Calculated properties

B3LYP-D4/C-PCM run on second transition structure for hydrolytic Si-N bond cleavage by aqueous H₃O⁺ in the Si(NH₂)₂(OH)-NH₂ cluster model of silicon nitride, 3 further explicit waters, etchant at 1 mol/L, associative path; at this point: H transfer finished: Si–N(leaving group) distance = 2.000 Å, magnitude of the imaginary wavenumber = 295 1/cm